Calculated properties

crystal & system & functional & remark & Zn 2p chemical shift in binding energy, referenced to the average of all Zn sites in the defect-free film [eV] \\
\hline
non-crystalline In–Ga–Zn oxide with [In]:[Ga]:[Zn] = 1:4:1 & Zn atom (neighbours O at 1.91, 1.96, 2.02 and 2.08 Å; nearest metal Ga at 2.80 Å), quenched, defect-free, sample ID 7 & LAK ΔSCF on r²SCAN geometries & not checked against measurements; a learned potential made the glass & 0.32 \\